DFT results

polar o-HfO2 with 6.25% of the cations replaced by Ca and 3.12% of the O sites left vacant as compensation ((001) growth plane, 0% biaxial strain, disorder represented by a single quasi-random Hf30Ca2O62 supercell) was studied in r2SCAN+rVV10, where its mean anion polar displacement (fluorite reference) equals 0.267 Å.
Hf0.25Zr0.75O2:Ge (Pca2₁, Ge on 3.12% of cation sites) (zero pressure, one Zr24Hf7GeO64 SQS) was studied in r2SCAN+rVV10, where its mean anion polar displacement (fluorite reference) equals 0.265 Å.
polar o-ZrO2 with 12.5% of the cations replaced by La and 3.12% of the O sites left vacant as compensation ((001) growth plane, 0% biaxial strain, disorder represented by a single quasi-random Zr28La4O62 supercell) was studied in r2SCAN+rVV10 (remark: the polar phase is strongly distorted), where its mean anion polar displacement (fluorite reference) equals 0.180 Å.